{"compound": "monoclinic HfO2", "space_group": "P21/c", "system": "Li on Hf's site, net spin 1 μB at charge 0 and 0 μB at charge -1", "method": "r2SCAN", "remark": "from an extrapolated curve; such barriers missed their lab check, and real ones can be far lower", "Marcus capture barrier (electron capture at charge 0) [eV]": 1.39}
{"compound": "elemental silicon", "system": "substitutional silver (Ag_Si), total spin moment of 1 μB in the 0 charge state and 2 μB in the -1 charge state", "method": "r2SCAN", "remark": "the spin is unsure; other motions may carry the capture; such barriers missed their lab check, and real ones can be far lower", "Marcus capture barrier (hole capture at charge -1) [eV]": 0.80}